Calculated properties

| Compound | Symmetry | System | Functional | Remark | Result | experiment |
|---|---|---|---|---|---|---|
| tetragonal HgGaAlSe4 | I-4 | - | r2SCAN | - | density 5.563 g/cm³; mean distance to the nearest neighbour 2.445 Å; lattice constant a 5.805 Å; lattice constant c 10.86 Å; mean distance from Se to its 3 nearest neighbours 2.500 Å | - |
| cubic AgIBr6 | Fm-3m | - | r2SCAN | - | density 3.706 g/cm³; mean distance to the nearest neighbour 2.712 Å; lattice constant a 10.86 Å; mean distance from the Br site to its first shell of neighbours 2.711 Å | - |
| rhombohedral TlBiF6 | R-3m | - | r2SCAN | - | density 6.319 g/cm³; mean distance to the nearest neighbour 2.122 Å; lattice constant a 7.839 Å; lattice constant c 7.811 Å; mean distance from the Bi site to its 6 nearest neighbours 2.008 Å | - |
| trigonal SrBiAsO6 | P312 | - | r2SCAN | - | density 6.060 g/cm³; mean distance to the nearest neighbour 1.957 Å; lattice constant a 5.243 Å; lattice constant c 5.381 Å; mean distance from Bi to its 6 nearest neighbours 2.101 Å; mean distance from As to its 6 nearest neighbours 1.852 Å | - |
| monoclinic Sn4Te4SeS | P2/m | - | r2SCAN+rVV10 | - | density 6.218 g/cm³; mean distance to the nearest neighbour 2.915 Å; lattice constant a 7.196 Å; lattice constant b 4.144 Å; lattice constant c 10.08 Å; β of the conventional cell 103.2 ° | - |
| hexagonal Y3Cu3SiGe2 | P-62m | - | r2SCAN | - | density 6.337 g/cm³; mean distance to the nearest neighbour 2.705 Å; lattice constant a 6.824 Å; lattice constant c 4.098 Å; mean distance from the Y site to its 15 nearest neighbours 3.185 Å | - |
| In5As2Sb3 | I-4m2 | - | r2SCAN | - | density 5.576 g/cm³; mean distance to the nearest neighbour 2.750 Å; lattice constant a 4.520 Å; lattice constant c 31.76 Å; mean distance from the In site to its 4 nearest neighbours 2.763 Å | - |
| monoclinic CaTeO4 | P2/c | - | r2SCAN | - | density 4.876 g/cm³; mean distance to the nearest neighbour 1.964 Å; lattice constant a 5.187 Å; lattice constant b 5.835 Å; lattice constant c 5.226 Å; β of the conventional cell 94.05 ° | - |
| monoclinic Ag2AlBTe2Se2 | C2 | - | PBEsol | - | density 5.796 g/cm³; mean distance to the nearest neighbour 2.315 Å; lattice constant a 8.432 Å; lattice constant b 10.72 Å; lattice constant c 5.838 Å; β of the conventional cell 133.6 ° | - |
| monoclinic Mg4BiSbN6 | Cm | - | r2SCAN | - | density 5.077 g/cm³; mean distance to the nearest neighbour 2.038 Å; lattice constant a 5.941 Å; lattice constant b 10.35 Å; lattice constant c 5.448 Å; β of the conventional cell 90.16 ° | - |
| orthorhombic Al2Ir | Pmmm | - | r2SCAN | - | density 9.629 g/cm³; mean distance from the Ir site to its 12 nearest neighbours 2.720 Å | - |
| orthorhombic BaSeI | Immm | - | r2SCAN | - | density 4.567 g/cm³; mean distance to the nearest neighbour 3.090 Å; lattice constant a 4.675 Å; lattice constant b 6.820 Å; lattice constant c 15.66 Å; mean distance from the Se site to its first shell of neighbours 2.399 Å | - |
| triclinic RbGaGeBrCl5 | P1 | - | PBEsol | - | density 2.950 g/cm³; mean distance to the nearest neighbour 2.502 Å; lattice constant a 6.492 Å; lattice constant b 6.703 Å; lattice constant c 7.156 Å; mean distance from Br to its 2 nearest neighbours 2.661 Å | - |
| Sr2TlInBrCl5 | P1 | - | r2SCAN | - | density 3.599 g/cm³; mean distance to the nearest neighbour 2.945 Å; lattice constant a 7.736 Å; lattice constant b 7.821 Å; lattice constant c 7.890 Å; mean distance from Br to its 4 nearest neighbours 3.172 Å | - |
| monoclinic InBr2 | C2/m | - | HSE06+D3 | - | density 4.105 g/cm³; mean distance to the nearest neighbour 2.555 Å; lattice constant a 10.48 Å; lattice constant b 7.450 Å; lattice constant c 5.909 Å; β of the conventional cell 105.5 ° | InBr2 (orthorhombic, Pnna): density = 4.22 g/cm³ (298 K) |
| cubic ScZrRhCu | F-43m | (001) biaxial strain, ε = +2.25% | r2SCAN | - | density 7.181 g/cm³; mean distance to the nearest neighbour 2.834 Å; shortest distance from Cu to its first shell of neighbours 2.834 Å; longest distance from Cu to its first shell of neighbours 2.834 Å; strain normal to the (001) plane -2.644 % | - |
| CaIrAl3 | I4mm | - | r2SCAN | - | density 5.337 g/cm³; mean distance to the nearest neighbour 2.596 Å; lattice constant a 4.219 Å; lattice constant c 10.95 Å; mean distance from the Al site to its first shell of neighbours 2.463 Å | - |
| tetragonal CaMgPt2Al | I-4m2 | - | r2SCAN | - | density 8.226 g/cm³; mean distance to the nearest neighbour 2.700 Å; lattice constant a 4.103 Å; lattice constant c 11.55 Å; mean distance from the Mg site to its 8 nearest neighbours 2.739 Å | - |
| monoclinic YNi3ZnAl | P2/m | - | r2SCAN | - | density 6.812 g/cm³; mean distance to the nearest neighbour 2.531 Å; lattice constant a 4.917 Å; lattice constant b 4.012 Å; lattice constant c 5.031 Å; β of the conventional cell 118.6 ° | - |
| KInCl4 | I-4 | - | r2SCAN | - | density 2.517 g/cm³; mean distance to the nearest neighbour 2.517 Å; lattice constant a 8.048 Å; mean distance from the K site to its 4 nearest neighbours 3.226 Å | - |
| tetragonal Ta3VCr8 | P-4m2 | - | r2SCAN | - | density 10.48 g/cm³; mean distance to the nearest neighbour 2.540 Å; lattice constant a 4.834 Å; lattice constant c 6.848 Å; mean distance from the V site to its 16 nearest neighbours 2.854 Å | - |
| rhombohedral Mg2Sc3AlO8 | R-3m | - | r2SCAN | - | density 3.533 g/cm³; mean distance to the nearest neighbour 1.988 Å; lattice constant a 6.126 Å; lattice constant c 14.68 Å; mean distance from Al to its 6 nearest neighbours 1.973 Å; mean distance from Sc to its 6 nearest neighbours 2.101 Å | - |
| cubic Ag7Pt | Fm-3m | - | r2SCAN | - | density 11.67 g/cm³; mean distance to the nearest neighbour 2.880 Å; lattice constant a 8.147 Å; mean distance from the Ag site to its 12 nearest neighbours 2.880 Å | - |
| orthorhombic AgGeNO | Pmmn | - | r2SCAN | - | density 7.471 g/cm³; mean distance to the nearest neighbour 2.030 Å; lattice constant a 2.904 Å; lattice constant b 3.860 Å; lattice constant c 8.349 Å; mean distance from the Ag site to its 6 nearest neighbours 2.698 Å | - |
| trigonal Na2SnAs2 | P-3m1 | - | r2SCAN | - | density 4.340 g/cm³; mean distance to the nearest neighbour 2.825 Å; lattice constant a 4.258 Å; lattice constant c 7.665 Å; mean distance from the Sn site to its 6 nearest neighbours 2.870 Å | - |
| MgZn7S8 | P3m1 | - | r2SCAN | - | density 3.838 g/cm³; mean distance to the nearest neighbour 2.340 Å; lattice constant a 7.666 Å; lattice constant c 6.277 Å; mean distance from S to its 4 nearest neighbours 2.350 Å | - |
| PbSnO3 | R-3 | - | r2SCAN | doubtful | density 7.228 g/cm³; lattice constant c 20.05 Å | PbSnO3 (phase not stated): density = 8.1 g/cm³ |
| tetragonal WRuCu2 | I4/mmm | - | r2SCAN | - | density 12.99 g/cm³; mean distance to the nearest neighbour 2.559 Å; lattice constant a 3.619 Å; lattice constant c 8.045 Å; mean distance from the Cu site to its 12 nearest neighbours 2.657 Å | - |
| Zn2AlGa3O8 | R-3m | - | r2SCAN | - | density 5.817 g/cm³; mean distance to the nearest neighbour 1.947 Å; lattice constant a 5.862 Å; lattice constant c 14.24 Å; mean distance from Ga to its 6 nearest neighbours 1.986 Å; mean distance from Al to its 6 nearest neighbours 1.928 Å | - |
| tetragonal AgSn3 | P4/mmm | - | PBEsol | doubtful | density 8.076 g/cm³; lattice constant a 3.231 Å; lattice constant c 9.138 Å | - |
| monoclinic La3YAl4S12 | Pm | - | r2SCAN | - | density 4.071 g/cm³; mean distance to the nearest neighbour 2.487 Å; lattice constant a 6.390 Å; lattice constant b 9.219 Å; lattice constant c 6.912 Å; β of the conventional cell 90.08 ° | - |
| tetragonal In3Ga2As5 | I-4m2 | - | r2SCAN | - | density 5.458 g/cm³; mean distance to the nearest neighbour 2.544 Å; lattice constant a 4.189 Å; lattice constant c 29.77 Å; mean distance from the As site to its 4 nearest neighbours 2.571 Å | - |